orthorhombic ordered Mg0.375Zn0.625O (Amm2), neutral O vacancy (VO) (site 5 of 5), 32-atom supercell, referenced to the pure elements by MACE-MPA-0+D3(BJ) (machine-learned potential) → energy of formation 4.84 eV
tetragonal YGaAl2N4 (P-42m), neutral Y vacancy (VY), 32-atom supercell, referenced to the pure elements by MS2 (remark: doubtful: it includes the strain energy of another functional's geometry) → energy of formation 7.22 eV
ScNbInC (P-6m2), neutral In vacancy (next to 6 In and 6 Sc), 32-atom cell, from the pure elements by PET-OMat-S (machine-learned potential) → energy of formation 1.59 eV
triclinic RbAuIBr2 (P-1), neutral native Rb interstitial (Rb_i), 30-atom supercell, referenced to the pure elements by revTPSS (remark: doubtful: it includes the strain energy of another functional's geometry) → energy of formation -2.01 eV
tetragonal CaNiZnP2 (I-4m2), neutral P vacancy (VP), 25-atom supercell, referenced to the pure elements by GGA-PBEsol → energy of formation 0.24 eV
trigonal V3CN2 (P-3m1), neutral vanadium vacancy (Vac_V) (next to 6 N), 24-atom supercell, referenced to the pure elements by GGA-PBEsol (remark: doubtful: it includes the strain energy of another functional's geometry) → energy of formation 2.12 eV
NiCuAl5 (R3m), neutral Al vacancy (site 3 of 5), 28-atom cell, from the pure elements by MACE-MPA-0 (machine-learned potential) → energy of formation 0.76 eV
cubic CaScPt4 (F-43m), neutral Pt-on-Sc antisite defect (PtSc), 24-atom supercell, referenced to the pure elements by PET-MAD-S 1.6 (machine-learned potential) → energy of formation 2.64 eV
orthorhombic In3AsSb2 (Imm2), neutral native In interstitial (In_i), 30-atom supercell under -0.75% (100) biaxial strain ({110} of the parent cubic lattice), pure-element chemical potentials by GGA-PBEsol (remark: doubtful) → energy of formation 1.23 eV
tetragonal Na2Mn2CS (P4mm), neutral native Mn interstitial (Mn_i), 24-atom supercell, referenced to the pure elements by SevenNet-l3i5 (machine-learned potential) (remark: doubtful: it relaxed to a cell whose proportions differ from the given one's by over 8%) → energy of formation 0.78 eV
tetragonal HfAgGa2 (P4/mmm), neutral Hf-on-Ag antisite defect (HfAg), 32-atom supercell, referenced to the pure elements by GGA-PBE → energy of formation 0.08 eV
rhombohedral HfZr3CN3 (R3m), neutral Hf-on-Zr antisite defect (HfZr) (site 3 of 3), 32-atom supercell, referenced to the pure elements by MACE-MPA-0 (machine-learned potential) → energy of formation -0.18 eV